Simulation summary

Compound & Space group & System & Theory & Superconducting temperature with 0.1 holes per atom [K] & Superconducting temperature by anisotropic theory with 0.1 holes per atom [K] & Electron-phonon coupling λ with 0.1 holes per atom & Logarithmic mean energy of the phonons that couple with 0.1 holes per atom [meV] \\
\hline
mercury cadmium sulfide Hg₂CdS₃ & C2 & carriers: holes, per-atom: 0.1 & DFT-PBEsol & 1.5 & 1.7 & 0.73 & 3.9 \\